Calculated properties

An O atom (bonded to 1 In and 2 Ga at 1.86 to 2.11 Å) in amorphous InGaZnO<sub>4</sub> generated with a cooling rate of 3 K/ps (quenched, defect-free, sample ID 3) was studied in HSE06 on r2SCAN geometries (remark: such values missed their lab check; a learned potential made the glass), where its C_Q(¹⁷O) equals 5.08 MHz.